DFT results

According to hybrid DFT (HSE06), monoclinic BiSbTe$_3$ [#8] (remark: doubtful: it includes the strain energy of another functional's geometry) has an energy per atom referenced to the C2/m-ordered phase with 56% unlike pairs of 2.798 meV per atom.